Computed values

* layer of O atoms adsorbed on the Pd(111) surface, O areal density 5.0 atoms nm⁻²: rev-vdW-DF2 (remark: this method missed its lab check on pure metals) mean E_ads per O from H₂O(g) with release of H₂(g), negative for exothermic adsorption 1.01 eV